Computed values

r²SCAN molecular dynamics run on reconstructed variant of F-bearing amorphous Al₂O₃, recoil ejection of F from the surface, kick along the outward normal to the F atom, which has 2 F-Al bonds to the surface and lies 1.58 Å below the highest atom, 1.11 nm² cell at 0 K, one trajectory after a recoil of 9.44 eV (remark: a learned potential made the glass) finished: F kinetic energy perpendicular to the surface at 60.2 fs = 1.44 eV
r²SCAN molecular dynamics run on AlN(0001) with three F for every four top Al atoms, recoil ejection of F from the surface, kick along the outward normal to the F atom, which has 2 F-Al bonds to the surface and lies 0.49 Å below the highest atom, 1.00 nm² cell at 0 K, one trajectory after a recoil of 8.005 eV (remark: the fragment may still share charge with the slab where its flight was stopped) finished: F kinetic energy perpendicular to the surface at 6.11 fs = 6.94 eV, F kinetic energy perpendicular to the surface at 12.93 fs = 5.18 eV, F kinetic energy perpendicular to the surface at 19.49 fs = 3.91 eV, F kinetic energy perpendicular to the surface at 28.68 fs = 2.79 eV, F kinetic energy perpendicular to the surface at 39.5 fs = 2.05 eV, F kinetic energy perpendicular to the surface at 49.66 fs = 1.73 eV